Computed values

With vdW-DF-cx, we obtain for a (110) film of BaVS3 (about 11 Å thick, with Te for the outermost S) a density of states within about 0.2 eV of the Fermi energy of 0.606 states/eV per atom, a spin polarisation in the vicinity of the Fermi level of 71.36 % and a largest local spin magnetic moment μ_spin of 0.544 μB.
Calculations on a (110)-oriented surface of Ag4CuIn (P4/mmm) (t_film = 4.2 Å) with HSE06 (remark: doubtful) yield a density of states within about 0.2 eV of the Fermi energy of 0.343 states/eV per atom.
With r²SCAN+D3(BJ), we obtain for a freestanding sheet of HfSbS4 (C2/m) (1 ML) a density of states within about 0.2 eV of the Fermi energy of 0.309 states/eV per atom.
With r²SCAN, we obtain for Ru4Ir5 (I4/mmm) a density of states within about 0.2 eV of the Fermi energy of 0.859 states/eV per atom.